Simulation summary

thermal ALD of NiSi on Ni/Si-terminated NiSi(010) (axes b < a < c) from Ni(tmeda)Cl2, then Si2Cl6, then H2, doses: 10 Pa for 2 s then 100 Pa for 10 s then 100 Pa for 10 s, with 5 s purges, tmeda: tetramethylethylenediamine / a mean-field microkinetic model on optB88-vdW//rev-vdW-DF2 (worse than guessing on published processes) (remark: this model missed its lab check; growth from the precursor alone may be false; the model has no sink for the precursor's carbon, so any that stays limits growth; saturation is unsure, as dense layers rebuild the surface; no growth of NiSi; that may be false, as this functional puts deposition too far uphill) / net growth per cycle of nickel at a deposition temperature of 100 °C: 0.00 atoms/nm² / net growth per cycle of silicon at a deposition temperature of 100 °C: 0.00 atoms/nm²
thermal ALD of Ni on Ni(111) using nickelocene followed by HCHO, doses: 10 Pa for 2 s then 100 Pa for 10 s, with 5 s purges / a mean-field microkinetic model on rev-vdW-DF2 (worse than guessing on published processes) (remark: this model missed its lab check; may miss an oxide, with no Hubbard U; the model has no sink for the precursor's carbon, so any that stays limits growth; no growth of Ni, with solid C favoured; that may be false, as this functional puts deposition too far uphill) / net growth per cycle of nickel at a deposition temperature of 100 °C: 0.00 atoms/nm² / net growth per cycle of nickel at a deposition temperature of 200 °C: 0.00 atoms/nm² / net growth per cycle of nickel at a deposition temperature of 300 °C: 0.00 atoms/nm² / net growth per cycle of nickel at a deposition temperature of 400 °C: 0.050 atoms/nm²